Simulation summary

According to r²SCAN+rVV10, single-layer MoS2 stacked on polar single-layer CuGaP2Se6 (2×2 on 1×1 cells, the polar layer strained to fit, the polar layer's dipole away from MoS2, which lies on its side without the Cu) (remark: not checked against measurements) has a valence band offset (VBO) of MoS2 measured upward from the polar layer's valence band edge of -0.065 eV, a valence-band maximum (VBM) energy of MoS2 aligned to the vacuum beneath the polar layer of -5.683 eV, a CBM offset ΔE_CBM of MoS2 referenced to the polar layer of 0.409 eV and a conduction band minimum of MoS2 relative to the vacuum level below the polar layer of -3.957 eV.

According to HSE06-D3(BJ)//r²SCAN+rVV10, the etch step *AlCl + *OH + HCl(g) → *AlCl-Cl + H2O(g) (HCl turning OH into H2O) on chlorinated α-Al2O3(0001), with 5.1 terminal Cl and 5.1 bridging OH per nm² (1.37 nm² cell) (remark: not checked against measurements; includes a rearrangement after desorption; the product is barely a minimum) has an energy change on desorption of the gaseous product of -0.21 eV.

According to r²SCAN-D4//ωB97X-D3(BJ), the gas-phase reaction H2O + cyclo[OSiH2OSiH2OSiH2OSiH2] → HOSiH2OSiH2OSiH2OSiH2OH (second reactant: a molecular model of a siloxane ring of four Si; surface modeled: silica) (remark: not checked against measurements) has a ΔH_rxn at 298 K of -6.7 kJ/mol.

At the r²SCAN+rVV10 level, the band of the Si-H stretch of SiH bonded to three Si (2 modes per cell) at the reacting site after the step SbH3(g) → SbH2* + H* (at two bonded surface atoms (bare Si and bare Si)) on otherwise H-covered Si(110) (1.3 nm² cell) (remark: the product may have lower forms) shows a ⟨d⟩ of the stretching bonds of 1.495 Å and a longitudinal Cartesian force constant between the bonded atoms of 15.7 eV/Å².

At the transition-state theory on optB88-vdW//r²SCAN+rVV10 level, (cyclopentadienyl)tris(dimethylamido)hafnium adsorbed on a full inhibitor layer of isopropanol (bound by iPrOH → C3H7O* + ½ H2; 3.8 per nm²) on Ru (0001), bare (1.57 nm² cell) (remark: not checked against measurements; with estimated vibrations) shows a log10(k_des/s⁻¹) for molecular desorption at 150 °C of 10.6 and a log10(k_des/s⁻¹) for molecular desorption at 250 °C of 12.3.

According to HSE06 on r²SCAN geometries, a Zn atom (bonded to 4 O; to 5 O without the defect; 3.90 Å from the defect) at an O vacancy holding two H (charge +2; as one H on metal and a hydroxyl; the missing O was bonded to 1 In and 3 Zn; nearest metals Zn at 1.9 Å, Zn at 1.9 Å, In at 2.4 Å, Zn at 2.5 Å and Zn at 3.0 Å) in amorphous oxide of In and Zn in the atomic ratio 1:3 (remark: such values missed their lab check; a learned potential made the glass; the sign means little, as η is near 1) has a zinc-67 quadrupolar coupling C_Q of 18.4 MHz.

According to ωB97X-D3(BJ), gaseous GeF3I⁻ (doublet, anion of: trifluoroiodogermane) has a charge on the Ge atom from Hirshfeld population analysis (HPA) of 0.32 e, a Hirshfeld q_min(F) of -0.32 e, a highest Hirshfeld charge on any F atom of -0.30 e, a charge on the I atom from Hirshfeld population analysis (HPA) of -0.39 e, a Hirshfeld atomic spin population of germanium of 0.41 and a lowest Hirshfeld spin population on a single F atom of 0.04.

At the r²SCAN+rVV10 level, sphalerite-structure Ga0.75Sc0.25N:Al (25 at.% of cations) (stress-free, one quasi-random Ga24Sc12Al12N48 cell) (remark: not checked against measurements) shows an energy referenced to the wurtzite polymorph of 59.1 meV per formula unit.

According to ωB97X-D3(BJ), gaseous Ni(OH)(Me-amd) (name: (N,N'-dimethylacetamidinato)(hydroxo)nickel) has a charge on the Ni atom from Hirshfeld population analysis (HPA) of 0.40 e, a net Hirshfeld charge of the hydroxide ligand of -0.28 e, a Hirshfeld charge on the N,N'-dimethylacetamidinato ligand of -0.11 e, a Hirshfeld atomic spin population of nickel of 1.64, an unpaired spin population on the hydroxyl ligand from Hirshfeld analysis of 0.17 and a Hirshfeld spin population on the N,N'-dimethylacetamidinato ligand of 0.19.

At the r2SCAN level, polar orthorhombic (Pca21) Hf0.5Zr0.5O2 with B on 12.5% of the cation sites and compensating vacancies on 3.12% of the O sites (stress-free, one quasi-random Hf14Zr14B4O62 cell) (remark: not checked against measurements) shows an average ion-clamped dielectric constant ε∞ of 4.51.

At the harmonic transition-state theory on optB88-vdW//rev-vdW-DF2 level, cyclo[CH2CH2CHCHCH2CHCHCH]* + O* → cyclo[CCH2CH2CHCHCH2CHCH]* + OH* on Rh(211) (remark: the same calculation in rev-vdW-DF2 missed its lab check on barriers) shows a log₁₀(k1/s⁻¹), forward step, per site with θ = 1 for each adsorbed reactant, T = 200 °C of 1.3, a log₁₀(k1/s⁻¹), forward step, per site with θ = 1 for each adsorbed reactant, T = 300 °C of 3.3, a log₁₀(k1/s⁻¹), forward step, per site with θ = 1 for each adsorbed reactant, T = 400 °C of 4.7 and a base-10 logarithm of the per-site reverse rate constant in s⁻¹ at 300 °C and unit coverages of 0.5.

According to r²SCAN-D4//ωB97X-D3(BJ), the unimolecular decomposition of SnHI(g) to SnI(g) and H(g) (remark: not checked against measurements) has a bond dissociation energy at 0 K of 2.41 eV.